Simulation summary

At the PBEsol level, CuSbS2(001) surface [#15] (thickness t = 10.6 Å) shows a mean nearest-neighbour (NN) spacing of 2.304 Å, a distance between the top and bottom atomic planes of the slab of 8.578 Å and a minimum atomic pair distance r_min of 2.192 Å.